crystal, case, method, remark, result
bixbyite In2O3, "chromium replacing indium (CrIn), In site with C2 symmetry, neutral charge state, 3 unpaired electrons, defect concentration 1×10²⁰ cm⁻³", PBEsol (partly with r2SCAN force constants) + T-matrix and Boltzmann transport, the same calculation in r2SCAN missed its lab check; leaves out scattering by the defect's spin or reorientation; sensitive to a small gap between the defect's levels, average defect scattering rate of 0.5 THz phonons from the force-constant difference alone 0.0037 ns⁻¹; average defect scattering rate of 1 THz phonons from the force-constant difference alone 0.068 ns⁻¹; average defect scattering rate of 1.5 THz phonons from the force-constant difference alone 0.40 ns⁻¹; average defect scattering rate of 2 THz phonons from the force-constant difference alone 1.7 ns⁻¹; average defect scattering rate of 3 THz phonons from the force-constant difference alone 12 ns⁻¹; average defect scattering rate of 4 THz phonons from the force-constant difference alone 17 ns⁻¹
regular Si–O bond near the SiO2/GaN interface on the polar faces, "1.3 Å into the amorphous SiO2 from interface 1, the Ga face, (0001), of GaN against SiO2, total charge 0, reaction: Si-O + NH3 → Si-NH2 + H-O", r²SCAN, one path at one site in one model; not checked against measurements, "energy of the initial state with respect to the neutral site plus free NH3 -1.57 eV; relative energy of the transition state (zero: separated neutral site and NH3 gas molecule) 1.79 eV; EFS − E(site⁰) − E(NH3, gas) -1.20 eV"
"SnS-type monolayer of SnGeS2 (Ge and S above, Sn and S below)", "zero-polarization structure, full cell relaxation", r²SCAN, not checked against measurements, total-energy difference E − E(polar) 213.01 meV per 4-atom cell
non-crystalline In–Ga–Zn oxide with [In]:[Ga]:[Zn] = 1:3:2, "O atom (neighbours Ga at 1.89 Å (which has 5 O), Ga at 1.90 Å (4 O), Zn at 1.95 Å (4 O), Zn at 2.32 Å (5 O)), non-defective cell, melt-quench realization 6, spectrum broadened by 1 eV, photon energies calibrated using the experimental ZnO peak", r2SCAN with half a core hole, not checked against measurements; a learned potential made the glass, maximum cross section σ_max of the sole O K-edge absorption peak 1.40 Mb